{"compound": "anti-rutile Ti2N", "method": "DFT-PBE", "D(E) averaged from about 0.2 eV below to about 0.2 eV above EF [states/eV per atom]": 0.493}
{"compound": "In", "space_group": "Fm-3m", "system": "(001) surface, 9.5 Å film", "method": "DFT (LDA)", "remark": "doubtful", "D(E) averaged from about 0.2 eV below to about 0.2 eV above EF [states/eV per atom]": 0.555}
{"compound": "RhRu2", "space_group": "No. 63", "method": "WC", "D(E) averaged from about 0.2 eV below to about 0.2 eV above EF [states/eV per atom]": 0.822}
{"compound": "Ir2TiWO8", "space_group": "No. 71", "system": "(010) surface, 9.7 Å thin film", "method": "DFT-PBEsol", "D(E) averaged from about 0.2 eV below to about 0.2 eV above EF [states/eV per atom]": 0.669}
{"compound": "Cu2CoRu", "space_group": "No. 156", "system": "(11-20) surface, 7.7 Å thin film", "method": "DFT-r2SCAN", "D(E) averaged from about 0.2 eV below to about 0.2 eV above EF [states/eV per atom]": 0.699, "spin polarisation near the Fermi level [%]": -8.06, "largest local magnetic moment (spin contribution) [Bohr magnetons]": 2.070}
{"compound": "Pb2Mg2Ba", "space_group": "No. 129", "system": "(100) surface, 7.4 Å thin film", "method": "DFT-PBEsol", "D(E) averaged from about 0.2 eV below to about 0.2 eV above EF [states/eV per atom]": 0.598}
{"compound": "Al4CoRu", "space_group": "No. 166", "system": "(11-20) surface, 8.1 Å thin film", "method": "DFT-PBEsol", "D(E) averaged from about 0.2 eV below to about 0.2 eV above EF [states/eV per atom]": 0.607}
{"compound": "In3Ni2", "space_group": "No. 164", "system": "(0001) surface, 5.2 Å thin film", "method": "DFT (LDA)", "D(E) averaged from about 0.2 eV below to about 0.2 eV above EF [states/eV per atom]": 0.581}
{"compound": "NiCoFe", "space_group": "No. 44", "method": "DFT-PBEsol", "D(E) averaged from about 0.2 eV below to about 0.2 eV above EF [states/eV per atom]": 1.140, "average Fermi velocity [10⁵ m/s]": 2.472, "spin polarisation near the Fermi level [%]": -67.42, "largest local magnetic moment (spin contribution) [Bohr magnetons]": 2.495}
{"compound": "CoWSi", "space_group": "No. 62", "system": "(100) surface, 6.0 Å thin film", "method": "DFT-PBE", "D(E) averaged from about 0.2 eV below to about 0.2 eV above EF [states/eV per atom]": 0.709}
{"compound": "AuPt", "space_group": "No. 123", "system": "(110) surface, 6.0 Å thin film", "method": "DFT-PBEsol", "remark": "doubtful: the k-mesh, or the interpolation on it, may be too coarse", "D(E) averaged from about 0.2 eV below to about 0.2 eV above EF [states/eV per atom]": 0.955}
{"compound": "Co4Fe", "space_group": "No. 12", "system": "(100) surface, 10.7 Å thin film", "method": "DFT-PBEsol", "D(E) averaged from about 0.2 eV below to about 0.2 eV above EF [states/eV per atom]": 1.006, "spin polarisation near the Fermi level [%]": -63.61, "largest local magnetic moment (spin contribution) [Bohr magnetons]": 2.601}
{"compound": "marcasite-type NiAs2", "system": "(010) surface, 11.5 Å thin film", "method": "DFT-PBE", "D(E) averaged from about 0.2 eV below to about 0.2 eV above EF [states/eV per atom]": 0.487}
{"compound": "δ′-NbN", "space_group": "No. 194", "system": "(10-10) surface, 7.6 Å thin film", "method": "DFT-PBE", "D(E) averaged from about 0.2 eV below to about 0.2 eV above EF [states/eV per atom]": 0.440}
{"compound": "Pd2LaAs2", "space_group": "No. 139", "system": "(100) surface, 6.5 Å thin film", "method": "DFT-PBE", "D(E) averaged from about 0.2 eV below to about 0.2 eV above EF [states/eV per atom]": 0.508}
{"compound": "Ni2Co", "space_group": "No. 164", "method": "DFT-PBEsol", "D(E) averaged from about 0.2 eV below to about 0.2 eV above EF [states/eV per atom]": 1.174, "average Fermi velocity [10⁵ m/s]": 3.118, "spin polarisation near the Fermi level [%]": -73.06, "largest local magnetic moment (spin contribution) [Bohr magnetons]": 1.713}
{"compound": "CoLiO2", "space_group": "No. 123", "method": "PBE+U", "D(E) averaged from about 0.2 eV below to about 0.2 eV above EF [states/eV per atom]": 0.229, "average Fermi velocity [10⁵ m/s]": 3.583, "spin polarisation near the Fermi level [%]": -24.29, "largest local magnetic moment (spin contribution) [Bohr magnetons]": 2.972}
{"compound": "NbTiGe4", "space_group": "No. 38", "system": "(010) surface, 5.6 Å thin film", "method": "DFT-PBE", "D(E) averaged from about 0.2 eV below to about 0.2 eV above EF [states/eV per atom]": 0.803}
{"compound": "rock-salt HfN", "space_group": "No. 225", "system": "(001) surface, 11.2 Å thin film", "method": "DFT-PBE", "D(E) averaged from about 0.2 eV below to about 0.2 eV above EF [states/eV per atom]": 0.316}
{"compound": "C40 TaGe2", "method": "rev-vdW-DF2", "D(E) averaged from about 0.2 eV below to about 0.2 eV above EF [states/eV per atom]": 0.381}
{"compound": "ThSb2", "space_group": "No. 129", "system": "(100) surface, 6.5 Å thin film", "method": "DFT-PBEsol", "D(E) averaged from about 0.2 eV below to about 0.2 eV above EF [states/eV per atom]": 0.860}
{"compound": "TiTaRu2", "space_group": "P4/mmm", "system": "(110) surface, 4.3 Å film", "method": "DFT-r2SCAN", "remark": "doubtful", "D(E) averaged from about 0.2 eV below to about 0.2 eV above EF [states/eV per atom]": 0.764}
{"compound": "Al4Sr", "space_group": "No. 139", "system": "(100) surface, 4.4 Å thin film", "method": "DFT-PBEsol", "remark": "doubtful", "D(E) averaged from about 0.2 eV below to about 0.2 eV above EF [states/eV per atom]": 0.610}
{"compound": "Ti7C2N5", "space_group": "No. 12", "system": "(001) surface, 13.2 Å thin film", "method": "DFT-PBEsol", "D(E) averaged from about 0.2 eV below to about 0.2 eV above EF [states/eV per atom]": 0.338}
{"compound": "Ni2GeSi", "system": "(100)-cut slab, approximately 9 Å thick, with V on the outermost Ge sites", "method": "DFT-PBEsol", "D(E) averaged from about 0.2 eV below to about 0.2 eV above EF [states/eV per atom]": 0.706, "spin polarisation near the Fermi level [%]": 44.47, "largest local magnetic moment (spin contribution) [Bohr magnetons]": 1.505}
{"compound": "Heusler SnTiRu2", "space_group": "No. 225", "method": "WC", "remark": "doubtful", "D(E) averaged from about 0.2 eV below to about 0.2 eV above EF [states/eV per atom]": 0.159}
{"compound": "NbTa2N3", "space_group": "No. 189", "system": "(10-10) surface, 8.9 Å thin film", "method": "DFT-PBE", "D(E) averaged from about 0.2 eV below to about 0.2 eV above EF [states/eV per atom]": 0.524}
{"compound": "tetragonal Al3Zr", "system": "(100) surface, 8.0 Å thin film", "method": "DFT-PBE", "D(E) averaged from about 0.2 eV below to about 0.2 eV above EF [states/eV per atom]": 0.532}
{"compound": "CoFe", "space_group": "Cmmm", "system": "(010) surface, 8.0 Å film", "method": "DFT-PBEsol", "remark": "doubtful", "D(E) averaged from about 0.2 eV below to about 0.2 eV above EF [states/eV per atom]": 0.903}
{"compound": "Al3Ni", "space_group": "No. 12", "method": "DFT-PBEsol", "D(E) averaged from about 0.2 eV below to about 0.2 eV above EF [states/eV per atom]": 0.467, "average Fermi velocity [10⁵ m/s]": 6.558}
{"compound": "Si2CGe", "space_group": "P3m1", "system": "(11-20) surface, 8.6 Å film", "method": "DFT-PBEsol", "D(E) averaged from about 0.2 eV below to about 0.2 eV above EF [states/eV per atom]": 0.195}
{"compound": "MoC", "space_group": "No. 194", "system": "(10-10) surface, 5.0 Å thin film", "method": "DFT-PBE", "D(E) averaged from about 0.2 eV below to about 0.2 eV above EF [states/eV per atom]": 0.768}